When phosphorus on the carbon site at the undissociated screw dislocation in cubic silicon carbide (SiC) (F$\bar{4}$3m, cubic) (Burgers vector 1/2⟨110⟩, line along ⟨110⟩, core structure: glide set, reconstructed with a double period, one defect per 12.3 Å of line) is calculated with r2SCAN, the nearest-neighbour distance of P in the bulk, charge state +1 is 2.15 Å and the net charge on the phosphorus atom from Löwdin population analysis, for the bulk defect with total charge +1 is -0.09 e.